{"formula": "near-interface oxygen vacancy in a-HfO2/a-SiO2", "case": "5.5 Å from interface 1 on the amorphous HfO2 side, bonded to 3 Hf atoms, EF at the valence-band top of amorphous HfO2, relative to molecular O2", "xc": "DFT (r2SCAN)", "remark": "one site in one model; a lower structure may be missing; not checked against measurements", "formation energy of the defect with charge q = +2 [eV]": 0.07}
{"formula": "amorphous Ga-Zn oxide (Ga:Zn = 1:2)", "case": "metal with the most spin at an O vacancy holding one H (charge 0; with one electron trapped on metals)", "xc": "LAK on r²SCAN geometries", "remark": "not checked against measurements; a learned potential made the glass; the isotropic part lacks core polarization; such forms are almost never the stable ones; some sites may ionize in a larger cell", "isotropic ⁶⁹Ga hyperfine coupling (mean over 8 sites where that is Ga) [MHz]": 2151, "isotropic ⁶⁹Ga hyperfine coupling (lowest of 8 sites where that is Ga) [MHz]": 1093, "isotropic ⁶⁹Ga hyperfine coupling (highest of 8 sites where that is Ga) [MHz]": 3280, "scatter (1σ) of the isotropic ⁶⁹Ga hyperfine coupling (over 8 sites where that is Ga) [MHz]": 766}
{"formula": "tetragonal ordered Ge0.25Si0.75", "sg": "P-4m2", "case": "nitrogen at an interstitial site (N_{i}), chemically ordered alloy, elemental reservoirs (Δμi = 0 for all species)", "xc": "r²SCAN with HSE06 band edges", "remark": "a lower state may be missing; not checked against measurements", "defect formation energy at mid-gap [eV]": 1.14, "stable charge state q at midgap EF [e]": 0.00}
{"formula": "reactant complex of the gas-phase reaction Hf(CH3O)(MeCp)2(CH3) + C6H5OH → Hf(OC6H5)(CH3O)(MeCp)2 + CH4", "case": "singlet; second reactant: a molecular model of a phenolic hydroxyl; surface modeled: an oxidised carbon mask, or a resist", "xc": "ωB97M-V//ωB97X-D3(BJ)", "remark": "not checked against measurements", "ΔH(298 K) relative to separated reactants [kJ mol⁻¹]": -41.8}
{"formula": "4H-SiC", "sg": "P63mc", "case": "Cu on C's site, on the 2a site with 4 Si neighbours at a mean 1.89 Å, in the growth that favours it most, with chemical potentials relative to the elements of -0.1 eV for Cu and -0.59 eV for C", "xc": "r²SCAN with HSE06 band edges", "remark": "not checked against measurements", "defect formation energy ΔHD,q (q = +2, EF = EV) [eV]": 2.90, "defect formation energy ΔHD,q (q = +1, EF = EV) [eV]": 4.25, "defect formation energy ΔHD,q (q = 0, EF = EV) [eV]": 6.12, "defect formation energy ΔHD,q (q = -1, EF = EV) [eV]": 8.80, "defect formation energy ΔHD,q (q = -2, EF = EV) [eV]": 11.88, "defect formation energy at mid-gap [eV]": 5.82}
{"formula": "V_O with 2 N substituting for 2 adjacent O, near the amorphous Al2O3/amorphous InGaZnO4 interface", "case": "within non-crystalline Al2O3, 5.1 Å from interface no. 1", "xc": "hybrid DFT (HSE06)", "remark": "one site in one model; the defect moves or rebonds away from this site; this method missed its lab check", "A_iso(14N) of the atom with the highest spin population, q = +1 [MHz]": 25.6}
{"formula": "monoclinic hafnium(IV) oxide", "sg": "P2_1/c", "case": "phosphorus-on-oxygen substitution (P_{O}), charge 0, spin 1/2, on the O site with 3 Hf at a mean 2.08 Å, about C1 symmetry, nucleus: O with 4 Hf at 2.16 to 2.24 Å, 2.76 Å from the atom with the most spin", "xc": "PBEsol on HSE06 geometries", "remark": "this charge is never the stable one", "Fermi contact hyperfine coupling a_iso of ¹⁷O [MHz]": -34.4, "electron–nuclear dipolar coupling constant T for ¹⁷O (A∥ = A_iso + 2T) [MHz]": -10.5, "¹⁷O quadrupole coupling constant [MHz]": -0.58, "local spin population from Voronoi analysis [electrons]": 0.079}
{"formula": "Ir/Ir(111), single adatom at an A-type step with alternating Ir and Al edge atoms", "xc": "transition-state theory on r²SCAN+rVV10", "remark": "this method missed its lab check on barriers; the adatom is metastable, as it's lower once it enters or rearranges the surface; the added element's arrangement is assumed", "step-down hop rate per path at 25 °C [s⁻¹]": 3.1e-06, "step-down hop rate per path at 100 °C [s⁻¹]": 0.013, "step-down hop rate per path at 250 °C [s⁻¹]": 180, "step-down hop rate per path at 400 °C [s⁻¹]": 34000}
{"formula": "interstitial H near the interface of SiO2 on the polar faces of 4H-SiC (model 3)", "case": "5.0 Å into the 4H-SiC from interface 1, the Si face, (0001), of 4H-SiC against SiO2, bonded to 1 C + 1 Si at charge +1, bonded to 4 Si at charge -1", "xc": "hybrid DFT (HSE06)", "remark": "one site in one model; its depth differs with its charge; this method missed its lab check", "ε(+1/-1) − E_VBM, 4H-SiC [eV]": 1.87, "EC − E(+1/-1) for 4H-SiC [eV]": 1.27, "E(+1/-1) − EV, with EV of amorphous SiO2 [eV]": 4.32, "energy from the +1/-1 transition level up to the amorphous SiO2 CBM [eV]": 3.15}
{"formula": "polar α-In2Se3-type monolayer Ga2Se3 covered with a monolayer of HfSe2", "case": "1×1 on 1×1, polar layer lattice-matched by strain and polarized toward HfSe2, contact on its tetrahedral side", "xc": "rev-vdW-DF2", "remark": "not checked against measurements; rough, as the gap is nearly or fully closed", "interlayer binding energy [meV Å⁻²]": 18.69, "interlayer distance between facing atomic planes [Å]": 3.070}
{"formula": "a parallel bilayer of GaS on H-MoTe2 in AbA BccB stacking", "case": "sites lettered from the bottom, anions in capitals, strained to a common lattice", "xc": "optB86b-vdW", "remark": "not checked against measurements", "electrostatic potential of the top vacuum region relative to the bottom one [mV]": -26.3, "interlayer shear frequency ωS in the rigid-layer model [1/cm]": 16.6, "rigid-layer breathing mode frequency [1/cm]": 27.1}
{"formula": "Al0.67Sc0.33N in the flat-layer P6_3/mmc-type hexagonal structure (planarity imposed), 8.33% of cation sites occupied by B", "case": "film constrained in plane to the (0001) net of the wurtzite phase, equibiaxial strain 0%, alloy modeled by one Al28Sc16B4N48 SQS", "xc": "r²SCAN+rVV10", "effective coordination number (ECN) of N": 3.1, "average length of bonds to N [Å]": 1.829}
{"formula": "sapphire (aluminum(III) oxide)", "case": "carbon at an interstitial site (C_{i}), overall spin moment 1 μB when the defect charge is +1, 0 μB when it is 0, metastable arrangement when it is 0", "xc": "r²SCAN + one-dimensional multiphonon theory with HSE06 coupling", "remark": "one charge is never the lowest (negative U); one vibration describes it poorly; other routes probably dominate; depends on where the coupling is taken; such values missed their lab check badly, and real capture can be far faster", "direct non-radiative multiphonon capture cross-section for electrons at 300 K, defect initially in charge state +1 [cm²]": 2.1e-14}
{"formula": "dissociative electron attachment to gas-phase SiOClBr yielding Br⁻ and SiOCl", "xc": "CCSD(T)//ωB97X-D3(BJ)", "remark": "not checked against measurements", "thermodynamic threshold (T = 0 K) [eV]": 0.32}
{"formula": "Si(OSiH3)(OH)F–OSiH3 + H2O (aqueous Si–O cleavage, SiO2 cluster model)", "case": "extra explicit H2O: 3, medium: pure water, mechanism: associative", "xc": "ωB97M-V/C-PCM//B3LYP-D4", "remark": "this method missed its lab check", "overall free-energy barrier ΔG‡ (25 °C, largest climb from the reactants or any earlier minimum) [kJ mol⁻¹]": 69.3, "decadic logarithm of the Eyring–Polanyi rate per bond in s⁻¹ at 25 °C in neat water": 0.6}
{"formula": "bare W(110) surface", "case": "reaction Hf(OtBu)4 → C16H35HfO4* + H* (by C-H scission; Hf(OtBu)4 = tetrakis(tert-butoxo)hafnium) at a full inhibitor layer of butanethiol (bound by BuSH → C4H9* + S* + ½ H2; 2.7 per nm²), A = 1.48 nm² per cell", "xc": "rev-vdW-DF2//r²SCAN+rVV10", "remark": "not checked against measurements; the inhibitors move aside, over an unknown barrier", "energy change of reaction from isolated reactants to adsorbed products [eV]": 0.09}